Calculated properties

Q: What does r²SCANh give for Mn3O4 in I41/amd (remark: in its own antiferromagnetic order)?
A: The total magnetic moment per atom is 0.00 μB per atom.
As measured, it has a saturation moment per atom of 0.264 μB (body-centred tetragonal, 0 K).

Q: What does HSE06 give for Ag1 Ge1 Yb1 in P-62m?
A: The total magnetic moment per atom is 0.00 μB per atom.

Q: What does B3LYP give for orthorhombic YFeO3 in Pnma (remark: in its own antiferromagnetic order)?
A: The total magnetic moment per atom is 0.00 μB per atom.

Task: estimate the r²SCAN+rVV10 result for Heusler Ni₂MnSn.
Answer: total magnetic moment per atom 1.10 μB per atom
Experiment gives it a saturation moment per atom of 1.01 μB (L21).